- Cr3CoAs4 (P2/m): revPBE (remark: doubtful: it includes the strain energy of another functional's geometry) ΔHf -0.13 eV per atom
- Sr2HfRuO6 (P4/mmm): r²SCAN (remark: doubtful: it includes the strain energy of another functional's geometry) ΔHf -2.89 eV per atom
- NbWSe4 (Cmmm): PBE (remark: doubtful: it includes the strain energy of another functional's geometry) ΔHf -0.34 eV per atom
- HfTeS2, sheet: PBE ΔHf -1.04 eV per atom